{"formula": "GaSb", "case": "tin substituting for gallium, defects of charge +1, ignoring scattering from mobile carriers", "xc": "HSE06 (partly with r2SCAN force constants) + T-matrix and Boltzmann transport", "remark": "the same calculation in r2SCAN missed its lab check on dopants that give free carriers; the defect's scattering is probably a little low", "κL at 300 K with 1 × 10¹⁷ defects/cm³ [W/m·K]": 40.8, "300 K lattice thermal conductivity at a defect density of 1E18 cm-3 [W/m·K]": 40.7, "phonon thermal conductivity at 300 K and a defect density of 1 × 10¹⁹ cm⁻³ [W/m·K]": 39.6, "lattice contribution to the thermal conductivity at 300 K with 1 × 10²⁰ defects per cm³ [W/m·K]": 32.5, "lattice part of the thermal conductivity at 300 K with 1 × 10²¹ defects per cm³ [W/m·K]": 17.0}
{"formula": "NbCl5 on p(2×2)-O/Ru(0001), 0.25 ML O in hcp hollows", "case": "0.99 intact molecules per nm²", "xc": "vdW-DF2", "shortest Nb(adsorbate)-O(surface) bond length [Å]": 2.07}
{"formula": "Si2H6* → SiH3SiH2* + H* step on ruthenium/silicon-terminated CsCl-type RuSi(110)", "xc": "optB88-vdW//rev-vdW-DF2", "remark": "the same calculation in rev-vdW-DF2 missed its lab check; an adsorbate has partly split; it probably has a faster way to split", "activation energy from the adsorbed reactant [eV]": 0.53}
{"formula": "C dangling bond (backed by three Si, a C adatom on the hollow site) near the interface of SiO2 on the polar faces of 4H-SiC (model 4)", "case": "0.4 Å from interface 1 on the amorphous SiO2 side, Si-face (0001) 4H-SiC/SiO2 interface", "xc": "DFT-HSE06", "remark": "one site in one model; this method missed its lab check", "thermodynamic charge-state transition energy (0/-1) measured from the valence band top of amorphous SiO2 [eV]": 4.63, "thermodynamic transition level (0/-1), energy below the conduction band minimum of amorphous SiO2 [eV]": 2.85}
{"formula": "Pt(111) with 0.9 Cl per nm² on its terrace", "case": "etch step *PtCl3 + *Cl → PtCl4(g) (the Pt is an adatom, and takes Cl from the terrace), 1.07 nm² cell", "xc": "r2SCAN+rVV10", "remark": "its electronic state is in doubt; the open-shell product is less sure", "zero-point correction to the reaction energy to the separated products [eV]": -0.02}
{"formula": "amorphous form of InGaZnO4", "case": "O atom (bonded to 2 In and 2 Zn at 2.02 to 2.16 Å), no defects, quench #4", "xc": "HSE06 on r2SCAN geometries", "remark": "such values missed their lab check; a learned potential made the glass; the sign means little, as η is near 1", "¹⁷O quadrupole coupling C_Q (eQV_zz/h) [MHz]": 1.87}
{"formula": "AlB2-type MgB2", "sg": "P6/mmm", "xc": "RPBE + Boltzmann transport with electron-phonon scattering", "remark": "the same calculation in r2SCAN missed its lab check", "phonon-limited electrical resistivity along a at 295 K [uOhm cm]": 6.69, "phonon-limited electrical resistivity along c at 295 K [uOhm cm]": 6.29, "295 K lattice-scattering resistivity ρph (harmonic mean over the three principal axes) [uOhm cm]": 6.55, "electron mean free path at 295 K, ρλ/ρph [nm]": 14.5}
{"formula": "gaseous CF3CHO", "case": "name: trifluoroacetaldehyde", "xc": "CCSD(T)//ωB97X-D3(BJ)", "vertical ionisation energy (VIE) [eV]": 11.67, "first adiabatic ionization energy [eV]": 11.19, "EA_ad [eV]": 0.38}